Calculated properties

amorphous InGaZnO4 of low density (5.53 g/cm³), O atom (bonded to 2 In and 2 Zn; 2.53 Å from the defect) at an O vacancy (charge 0; the missing O was bonded to 2 In and 2 Zn; nearest metals In at 1.6 Å, In at 1.9 Å, Zn at 2.4 Å, Zn at 3.1 Å and Ga at 3.6 Å) | r²SCAN (remark: not checked against measurements; a learned potential made the glass; with the core hole its sign may differ) | O 1s binding energy shift in the initial-state approximation, relative to the O mean in the pristine film: -0.01 eV | initial-state O 1s core-level binding energy shift relative to the same atom in the defect-free structure: 0.09 eV